Calculated properties

## distorted cubic TaN(100) without adsorbates, intact adsorbed O3, adsorbed at a surface density of 0.65 × 10¹⁴ per cm²
r²SCAN on r²SCAN+rVV10 geometries results
remark: the thin slab distorts; the surface is metastable, as it has a lower form; at best metastable, as a reacted form is lower
adsorbate-modified work function: 3.87 eV

## bixbyite In₂O₃ in Ia-3, No. 206, substitutional Se impurity at the O site, net magnetization 0 μB (q = +6), 1 μB (q = +5)
r2SCAN results
remark: it has rearranged away from the named sites; one charge is never the lowest (negative U); an unsure charge correction
configuration-coordinate difference ΔQ between the q = +6 and q = +5 equilibrium geometries: 7.32 amu^½ Å
maximum atomic displacement between charge states +6 and +5: 1.26 Å